{"compound": "InBi3Te4", "space_group": "#139", "system": "(100) slab, film thickness 16.0 Å", "method": "r²SCAN+D4", "surface energy [J/m^2]": 0.3}
{"compound": "SrCuCo2F8", "space_group": "#65", "system": "(010) slab, film thickness 10.8 Å", "method": "LDA (VWN)", "net magnetization [μ_B/atom]": 0.5}